First-principles data

With r²SCAN, we obtain for Sc3B4S (space group R-3m) a cell volume per atom of 12 A^3/atom.
Calculations on LaRuSi3 (space group I4mm) with anisotropic Eliashberg theory in r2SCAN yield a r2SCAN superconducting critical temperature from the anisotropic Eliashberg equations of 1.2 K.
Calculations on TbWC2 (space group Pnma) with r2SCAN, from the Fermi surface yield a ⟨ħω_p⟩ of 3.17 eV.
With r²SCAN, we obtain for Ga3Ir2Ti3Li (space group P-62m) a theoretical bandgap of 0.0 eV.